Simulation summary

Ba3Zn5In2O11(110) slab [F-43m, No. 216], ZnO2 (out of Zn3InO6) termination above 2 Ba, O, Zn2InO4 (out of Zn3InO6) and Ba2Zn4In2O8
functional: DFT-r2SCAN
E_SS − E_V (filled surface states): 0.92 eV
offset of the empty surface band minimum below the bulk CBM: 0.28 eV
direction-averaged surface stress (tensile positive): -0.1 N/m

diiron trioxide(010) slab [Pna2_1, No. 33], O termination above half a plane of O and Fe
functional: r2SCAN+U
E_SS − E_V (filled surface states): 0.42 eV
offset of the empty surface band minimum below the bulk CBM: 0.24 eV
direction-averaged surface stress (tensile positive): 0.9 N/m

dinickel diphosphate(11-1) slab [C2/m, No. 12], 2 O termination above P
functional: r2SCAN+U
E_SS − E_V (filled surface states): 0.66 eV
offset of the empty surface band minimum below the bulk CBM: 0.50 eV
direction-averaged surface stress (tensile positive): 0.8 N/m

AuSnF6 [P-1], (212) surface, ending in F over 2 F
functional: r2SCAN+rVV10
E_SS − E_V (filled surface states): 0.68 eV
direction-averaged surface stress (tensile positive): 0.5 N/m

Al2SiO4F2(110) slab [Pnma, No. 62], half a plane of O termination above Al, O, O, SiF2, AlO, AlO, SiF2, O, O, Al, 2 O and Al
functional: DFT-r2SCAN
E_SS − E_V (filled surface states): 0.66 eV
offset of the empty surface band minimum below the bulk CBM: 0.73 eV
direction-averaged surface stress (tensile positive): 1.0 N/m

C4H6Mn2O6(010) slab [P2_1/c, No. 14], O (out of H2O) termination above 2 H (out of H2O), O, C, Mn, C, HO, HO, C, Mn, C, O, H2O, H2O and O
functional: r2SCAN+U+rVV10
E_SS − E_V (filled surface states): 0.18 eV
direction-averaged surface stress (tensile positive): -0.4 N/m

SrGe2O5(100) slab [C2/c, No. 15], O termination above O and SrGe2O
functional: DFT-r2SCAN
E_SS − E_V (filled surface states): 0.24 eV
direction-averaged surface stress (tensile positive): 1.6 N/m

Mg3WO6(11-20) slab [R-3, No. 148], half a plane of Mg termination above O
functional: DFT-r2SCAN
E_SS − E_V (filled surface states): 0.12 eV
offset of the empty surface band minimum below the bulk CBM: 0.27 eV
direction-averaged surface stress (tensile positive): -0.4 N/m